Formula  Case  Method  Remark  Result
the reaction Ti(C6H6)2* → Ti(cyclo[CCHCHCHCHCH])(C6H6)* + H* on Si-terminated C54-TiSi2(111) precovered with 7.7 CH3 per nm²  1.82 nm² cell  optB88-vdW//rev-vdW-DF2  the same calculation in rev-vdW-DF2 missed its lab check on clean surfaces' barriers; the surface itself rearranges; the layer rearranges into a higher form than its reference, and a lower one may exist; the barrier may be too low, as DFT didn't follow the whole path  energy barrier for the surface reaction from the adsorbed initial state 2.42 eV; saddle-point energy with respect to the gaseous reactant 1.68 eV
amorphous Ga-Zn mixed oxide with a molar Ga-to-Zn ratio of 5:1  O atom (bonded to 2 Ga and 1 Zn; 2.56 Å from the defect) at interstitial H (charge -1; as H on metal; nearest metals Ga at 1.5 Å, Ga at 2.5 Å, Ga at 2.8 Å, Ga at 2.9 Å and Ga at 2.9 Å)  r2SCAN  such values missed their lab check; a learned potential made the glass; usually not the lowest form at this charge; includes a lasting rearrangement of the glass; the sign means little, as η is near 1  ¹⁷O C_Q -4.91 MHz; η (EFG) 0.94
wurtzite ZnO with cerium substituted on 4.17% of cation sites and a compensating cation-vacancy concentration of 4.17% of cation sites  stress-free, one quasi-random Zn44Ce2O48 cell, uniform polarization reversal through the layered hexagonal structure  r2SCAN  not checked against measurements; includes an atom's hop to another site  barrier height for polarization switching 125.5 meV per formula unit; end-point energy difference of the switching path (final minus initial) at fixed dopant arrangement 9.0 meV per formula unit; switched charge density along c divided by two (Ps) 87.8 μC/cm²
interstitial H in amorphous In-Ga-Zn oxide (In:Ga:Zn = 1:2:1)  171-atom sample no. 3  r2SCAN  a learned potential made the glass; the activation energy is too high, to judge by measurements  macroscopic migration barrier, highest saddle on the easiest long-range path minus deepest-site energy, q = +1 1.29 eV